DFT results

We ran LAK on r2SCAN geometries on an O atom (bonded to 1 In and 3 Zn; 2.54 Å from the defect) at interstitial H (charge -1; as H on metal; nearest metals Zn at 1.7 Å, In at 2.0 Å, Zn at 2.4 Å, Zn at 3.1 Å and Ga at 3.3 Å) in amorphous oxide with a metal composition of In:Ga:Zn = 1:1:4 (remark: such values missed their lab check; a learned potential made the glass; usually not the lowest form at this charge) and found that its quadrupole coupling C_Q of ¹⁷O is 2.36 MHz. When the 13 O atoms (those within 4 Å of the defect) at an O vacancy (charge 0; the missing O was bonded to 2 In and 1 Ga; nearest metals Ga at 1.8 Å, In at 2.1 Å, In at 2.6 Å, In at 3.1 Å and In at 3.2 Å) in amorphous In-Ga-Zn oxide (In:Ga:Zn = 10:1:1) is calculated with r2SCAN meta-GGA (remark: not checked against measurements; a learned potential made the glass; it may ionize in a larger cell), the mean initial-state O 1s binding-energy shift (relative to the same atoms without the defect) is 0.07 eV. When the elementary step SiClF* + * → SiCl* + F* on CoSi2(111) with Si termination is calculated with r2SCAN+rVV10//rev-vdW-DF2 (remark: the same calculation in rev-vdW-DF2 missed its lab check), the activation barrier from the adsorbed reactant is 1.01 eV. We ran optB88-vdW//r2SCAN+rVV10 on the reaction OH* + aniline → NHPh* + H2O on disordered RuO2 layer on Ru(0001), with 3.8 OH per nm² (a model of ruthenium's native oxide) (1.57 nm² cell) (remark: not checked against measurements; its electronic state is in doubt; one patch of a glass that a learned potential made) and found that its reaction energy (from the separated reactants to the adsorbed products) is -0.83 eV, its reaction energy (from the separated reactants to the separated products) is 0.00 eV and its desorption energy of the gaseous product is 0.84 eV.